Task: estimate the r²SCAN result for FeMn4Ge3 in P4/mmm (remark: doubtful).
Answer: min. optical phonon freq. at Γ (imag. as negative) 44.51 1/cm

Task: estimate the GFN1-xTB (tight binding) result for PtTiNb2S8 in P3m1, trigonal (remark: doubtful: it relaxed to a cell whose proportions differ from the given one's by over 8%).
Answer: mean atomic volume 16.2 Å^3/atom